Simulation summary

Calculations on chromium diffusion by exchange with a vacancy in orthorhombic TiSi<sub>2</sub> in Cmcm (on Ti's site, paired with a vacancy of Ti, axes a < c < b) with PBEsol on r2SCAN geometries (remark: not checked against measurements) yield a solute-vacancy binding energy (positive if they attract) of 0.16 eV.

With r2SCAN with half a core hole, we obtain for an O atom (neighbours Zn at 2.03 Å (which has 4 O), Zn at 2.03 Å (4 O), In at 2.16 Å (6 O), In at 2.16 Å (5 O)) in amorphous multicomponent oxide with In, Ga and Zn cations in a mole ratio of 1:3:6 (defect-free, quenched sample 6, 1 eV broadening, energy scale calibrated to ZnO's measured peak) (remark: such values missed their lab check; a learned potential made the glass) an onset of the O K-edge absorption (where the cross-section reaches 0.25 Mb) of 531.75 eV, a centroid of the O K-edge absorption (over 528 to 548 eV) of 538.31 eV, a peak energy of the O K-edge absorption (1st of 3 peaks) of 533.8 eV, a peak energy of the O K-edge absorption (2nd of 3 peaks) of 537.5 eV and a peak energy of the O K-edge absorption (3rd of 3 peaks) of 546.8 eV.

Calculations on a pair made of titanium incorporated on the hafnium sublattice and an interstitial nitrogen atom in monoclinic HfO<sub>2</sub> (charge +2, spin 1/2, about C1 symmetry, nucleus: Ti with 7 O at 1.88 to 2.22 Å and 1 N at 2.59 Å, part of the defect, 2.59 Å from the atom with the most spin) with PBEsol on HSE06 geometries yield a net spin on the atom (in its Voronoi cell) of 0.013 electrons.

Calculations on the 11 non-hydroxyl O atoms (those within 4 Å of the defect) at interstitial H (charge +1; as a hydroxyl; nearest metals Ga at 2.4 Å, In at 2.6 Å, In at 2.7 Å, In at 2.9 Å and Ga at 3.1 Å) in amorphous In-Ga oxide (In:Ga = 1:2) with r2SCAN (remark: not checked against measurements; a learned potential made the glass; without the cell's charged background, about 0.2 eV higher per unit of positive charge) yield a mean initial-state O 1s binding-energy shift (relative to the same atoms without the defect) of 0.10 eV.

Calculations on a Ga atom (bonded to 4 O; 2.54 Å from the defect) at interstitial H (charge -1; as H on metal; nearest metals Ga at 1.6 Å, Ga at 2.5 Å, Zn at 2.6 Å, Ga at 2.9 Å and Ga at 3.1 Å) in amorphous Ga-Zn-O with Ga:Zn = 2:1 with LAK on r2SCAN geometries (remark: such values missed their lab check; a learned potential made the glass; usually not the lowest form at this charge) yield a quadrupole coupling C_Q of ⁷¹Ga of -15.2 MHz.

Calculations on trigonal Ta<sub>2</sub>N in P-3m1 with PBEsol + non-self-consistent spin-orbit coupling on rescaled r2SCAN geometries (remark: not checked against measurements) yield a bulk ballistic conductance per area at 300 K (along [11-2-3]) of 0.804 ×10¹⁵ S/m².

With r2SCAN, we obtain for a pair made of silicon incorporated on the yttrium sublattice and an interstitial hydrogen atom in cubic Y<sub>2</sub>O<sub>3</sub> (charge +2, C1 symmetry, atom: the defect's H, with 1 O and 3 Y as neighbours) a single-atom (Einstein) wavenumber (stiffest axis, with all other atoms held) of 3203 cm-1, a single-atom (Einstein) wavenumber (middle axis, with all other atoms held) of 925 cm-1 and a single-atom (Einstein) wavenumber (softest axis, with all other atoms held) of 886 cm-1.

Calculations on [MoO(NH<sub>2</sub>OH)(OH)<sub>3</sub>(H<sub>2</sub>O)]⁰(aq) (octahedral, doublet, ligand bound by 1 O on N, protonated at amine N; ligand, in any protonation state: hydroxylamine) with ωB97M-V/SMD//B3LYP-D4 with 12 explicit outer waters yield a total intrinsic atomic orbital charge on the outer waters of -0.09 e.

Calculations on a pair made of hafnium incorporated on the silicon sublattice and a silicon-on-nitrogen antisite in beta-Si<sub>3</sub>N<sub>4</sub> in P6<sub>3</sub>/m (in its lowest form at each charge) with r2SCAN (remark: the pair may not be bound; not checked against measurements) yield a transition level above valence band (-1/-2) of 4.00 eV, a pressure coefficient of the transition level's height above the valence band (-1/-2) of 2 meV/GPa and a pressure coefficient of the transition level's depth below the conduction band (-1/-2) of 12 meV/GPa.

With DD-PBE0 on HSE06 geometries, we obtain for gold incorporated on the titanium sublattice in tetragonal TiSrO<sub>3</sub> in I4/mcm (charge 0, spin 1/2, about C1 symmetry, nucleus: Ti with 6 O at 1.83 to 2.02 Å, 3.95 Å from the atom with the most spin) (remark: this charge is never the stable one; some of the distortion may be the host's own) a net spin on the atom (in its Voronoi cell) of 0.031 electrons.

Calculations on an O atom (neighbours Zn at 1.94 Å (which has 4 O), Zn at 1.95 Å (4 O), Zn at 2.01 Å (4 O), In at 2.11 Å (6 O)) in amorphous InGaZnO<sub>4</sub> quenched at 3 K/ps (defect-free, quenched sample 7, 1 eV broadening, energy scale calibrated to ZnO's measured peak) with LAK with a full core hole on r2SCAN geometries (remark: not checked against measurements; a learned potential made the glass) yield a peak cross-section of the O K-edge absorption (1st of 2 peaks) of 1.29 Mb and a peak cross-section of the O K-edge absorption (2nd of 2 peaks) of 0.74 Mb.

With r2SCAN, we obtain for a Ga atom (bonded to 4 O at 1.83 to 1.88 Å) (the higher in coupling of 2 such) in amorphous multicomponent oxide with In, Ga and Zn cations in a mole ratio of 1:2:1 (defect-free, quenched sample 6) (remark: such values missed their lab check; a learned potential made the glass) a quadrupole coupling C_Q of ⁷¹Ga of 10.5 MHz and a field-gradient asymmetry η of 0.70.

With PBEsol on HSE06 geometries, we obtain for Si on Al's site next to interstitial N in wurtzite AlN in P63mc (charge -1, spin 1/2, about C1 symmetry, nucleus: Al with 4 N at 1.89 to 1.93 Å, 2.7 Å from the atom with the most spin) (remark: this charge is never the stable one) a quadrupole coupling eQVzz/h of ²⁷Al of -1.85 MHz and a net spin on the atom (in its Voronoi cell) of 0.079 electrons.

Calculations on a surface O atom (bonded to Ti, and to Si of the adsorbate; accepting an H bond from O; 0.1 Å above the adsorbate-free surface's top heavy atom) beside the adsorbed product of the step O-H* + SiH(NMe2)3 → O-SiH(NMe2)2* + HNMe2 on hydroxylated anatase TiO<sub>2</sub>(001) at a terminal OH coverage of 4.7 nm⁻² (coverage 0.78 per nm²) with HSE06 ΔSCF on r2SCAN+rVV10 geometries (remark: its lab check passed, but had no case like this; the real surface's full reconstruction is left out; the product may have lower forms) yield a core-level O 1s binding energy (from the vacuum level of the adsorbate-free surface, calibrated to one measured line) of 536.64 eV and a core-level O 1s binding-energy shift (relative to the substrate's own line) of 0.89 eV.

Calculations on one Ne atom in Ta<sub>2</sub>O<sub>5</sub> (amorphous) with r2SCAN on r2SCAN+rVV10 geometries (remark: not checked against measurements; a learned potential made the glass; in some cells the top is approximate, as no saddle converged, or the barrier is only a lower bound for its path) yield a barrier to permeation (highest point of the easiest path through the glass, relative to the free gas, median over 5 cells) of 1.48 eV and a barrier to diffusion (highest point of the easiest path through the glass, relative to the lowest site, median over 5 cells) of 1.46 eV.

Calculations on interstitial O near the interface of Al2O3 on Ga-terminated GaAs(001) (0.5 Å into the GaAs from interface 2, the lower cation-terminated (001) face of GaAs against Al2O3, bonded to 1 As + 1 Ga at charge 0, bonded to 1 Al + 2 Ga at charge -2, Fermi level at the VBM of GaAs, against O2 molecules) with r2SCAN (remark: one site in one model; not checked against measurements) yield a formation energy (charge 0) of -1.40 eV.

Calculations on the etch step SOCl2(g) → Cl (on 1 Zn) + SOCl (on 1 S) (SOCl2 breaking its S-Cl bond) on bare zinc-blende ZnS(110) (1.22 nm² cell) with r2SCAN+rVV10 yield a zero-point correction to the adsorption energy before reaction of 0.02 eV and a zero-point correction to the reaction energy (from the separated reactants to the product) of 0.01 eV.

With RPBE on r2SCAN geometries, we obtain for V on Ti's site in amorphous Ti42Si8N50 (mean over sites) (remark: not checked against measurements; a learned potential made the glass) a substitution energy (against bulk V and bulk Ti) of 1.12 eV.

Calculations on perovskite-phase SrHfO<sub>3</sub> with 1 bismuth and 1 sodium co-substituted for strontium in every 8 formula units (lowest arrangement found, stress-free, space group P1, pseudocubic axes a ≤ b ≤ c, single domain at 0 K and fixed strain) with r2SCAN+rVV10 with PBEsol's Born charges and ε∞ (remark: this method missed its lab check; functionals give different space groups; the cell is polar, so this may be a frozen ferroelectric's response; its force constants are noisier than usual) yield a lowest principal static permittivity of 31.0, a middle principal static permittivity of 32.7 and a highest principal static permittivity of 53.7.

Calculations on H-decorated O vacancy near the interface of amorphous HfO<sub>2</sub> on amorphous SiO<sub>2</sub> (5.5 Å into the amorphous SiO2 from interface 1) with HSE06 (remark: one site in one model; not checked against measurements) yield a binding energy (positive if bound) relative to interstitial H 4.0 Å into the amorphous SiO2 (Fermi level at mid-gap of amorphous HfO2) of 0.19 eV.

Calculations on a Sn atom (in C8H26N4Sn; bonded to 4 N, and to Ge of the surface) of reacted Sn(NMe2)4 (turned into C8H26N4Sn (with H2 from the slab, on Ge)) on Si<sub>0.5</sub>Ge<sub>0.5</sub>(100) with Si–OH and Ge–H on every dimer, alternating sides along the dimer row (coverage 0.82 per nm²) with HSE06 ΔSCF on r2SCAN+rVV10 geometries (remark: not checked against measurements; one random arrangement of the alloy; other products may be lower) yield a core-level Sn 3d5/2 binding-energy shift (relative to Sn bonded to 4 N in gaseous Sn(NMe2)4) of -0.78 eV.

With r2SCAN+rVV10, we obtain for a single Co adatom on two layers of pseudomorphic Ru on Rh(111) (remark: not checked against measurements; the slab's magnetism may be an artefact; the added element's arrangement is assumed) a hopping diffusion barrier in the easiest direction of 0.202 eV.

Calculations on an O atom (bonded to 1 In and 3 Zn; 3.72 Å from the defect) at interstitial H (charge +1; as a hydroxyl; nearest metals Zn at 2.4 Å, Zn at 2.4 Å, Zn at 2.5 Å, Zn at 2.8 Å and Zn at 2.8 Å) in amorphous In-Zn-O with In:Zn = 1:5 with r2SCAN (remark: not checked against measurements; a learned potential made the glass; without the cell's charged background, about 0.2 eV higher per unit of positive charge; with the core hole its sign may differ) yield an initial-state O 1s binding-energy shift (relative to its element's mean in the defect-free film) of 0.62 eV and an initial-state O 1s binding-energy shift (relative to the same atom without the defect) of 0.17 eV.

Calculations on an O atom (bonded to 2 Ga and 2 Zn; 2.78 Å from the defect) at an O vacancy holding two H (charge +2; as one H on metal and a hydroxyl; the missing O was bonded to 4 Zn; nearest metals Zn at 1.9 Å, Zn at 2.0 Å, Zn at 2.4 Å, Zn at 2.7 Å and Zn at 3.5 Å) in amorphous Ga-Zn-O with Ga:Zn = 1:5 with r2SCAN (remark: such values missed their lab check; a learned potential made the glass) yield a quadrupole coupling C_Q of ¹⁷O of -2.71 MHz and a field-gradient asymmetry η of 0.77.

With TASK on r2SCAN geometries, we obtain for MgZnO<sub>2</sub> (Pmc2₁) with 6.25% Ga substitution for Mg (1.3×10²¹ cm⁻³) (ordered alloy, periodic array of neutral dopants, at the undoped r2SCAN lattice, no spin-orbit coupling) (remark: not checked against measurements) a Fermi level above the conduction band edge (undoped host with as many electrons in jellium) of 1.032 eV.

Calculations on a slab model of the orthorhombic Pca21 ZrO<sub>2</sub> (101) surface (free-standing, 8 cation layers) (polar axis c, with 1 × (O replaced by NH) on each face per 37 Å² cell) with r2SCAN+rVV10 (remark: not checked against measurements; it may have no barrier to the lower form; only metastable) yield a polar displacement of the cations relative to the anions in the film's middle (toward the positive face) of 0.076 Å.

Calculations on cleavage along the (211) plane of cubic CoSi<sub>2</sub> in Fm-3m (fluorite-type structure, cut between atomic planes 1.08 Å apart, with Co and Si outermost on both sides) with r2SCAN yield a rigid separation energy (at a rigid opening of 1.05 Å) of 2.697 J/m², a rigid separation energy (at a rigid opening of 1.4 Å) of 3.368 J/m², a rigid separation energy (at a rigid opening of 1.9 Å) of 3.923 J/m², a rigid separation energy (at a rigid opening of 2.6 Å) of 4.234 J/m², a rigid separation energy (at a rigid opening of 3.6 Å) of 4.383 J/m² and a rigid separation energy (rigidly separated, far apart) of 4.441 J/m².

With RPBE on r2SCAN geometries, we obtain for interstitial Li in amorphous Ti<sub>42</sub>Si<sub>8</sub>N<sub>50</sub> (relaxed from the largest voids, mean over sites) (remark: the same calculation in r2SCAN missed its lab check; a learned potential made the glass; the glass settled further at some sites; single hops understate the barrier to diffusion) a barrier of the easiest single hop of 1.15 eV and a solution energy at the easiest hop's saddle (against bulk Li) of 0.31 eV.

Calculations on the surface reaction IrCl(CO)<sub>3</sub>(ads) + Zn(ads) → Ir(CO)<sub>3</sub>(ads) + ZnCl(ads) on Ir(111) bearing 15.5 preadsorbed Zn per nm² (1.03 nm² cell) with harmonic transition-state theory on rev-vdW-DF2 (remark: this method missed its lab check on clean surfaces' barriers; it may split as it lands; the barrier may be too low, as DFT didn't follow the whole path; DFT didn't follow the whole path; may be too fast, as any rise to the separated fragments isn't counted) yield a log10 of the forward rate constant in s⁻¹ (200 °C, per site at unit coverages) of 10.7, a log10 of the forward rate constant in s⁻¹ (300 °C, per site at unit coverages) of 10.9 and a log10 of the forward rate constant in s⁻¹ (400 °C, per site at unit coverages) of 11.1.

Calculations on 1L CuInP<sub>2</sub>Se<sub>6</sub> (CuInP<sub>2</sub>S<sub>6</sub> prototype) (at +2% biaxial strain, relaxed from a polar start, dipole pointing up) with PBEsol (remark: not checked against measurements) yield a lattice constant of 6.494 Å, a thickness between its outer atomic planes of 3.46 Å, an out-of-plane 2D polarization (positive upward) of 2.81 pC/m, an electrostatic potential step (vacuum above minus below) of 0.318 V and a mean in-plane 2D stress (positive if tensile) of 1.43 N/m.

Calculations on Hf on Nb's site in amorphous Ni60Nb40 (mean over sites) with r2SCAN (remark: a learned potential made the glass) yield a Bader charge of Hf of 1.40 e, a Bader volume of Hf of 13.9 Å³, a magnetic moment of Hf of 0 μB and a distance from Hf to its nearest atom of 2.61 Å.

With CCSD(T)//ωB97X-D3(BJ), we obtain for the gas-phase dissociative electron attachment e⁻ + MnCl(CO)3 → Mn(CO)3⁻ + Cl (remark: not checked against measurements; some of this molecule's thresholds have a large triples correction; a ground state's spin is unsure) a thermochemical threshold energy at 0 K of 3.24 eV.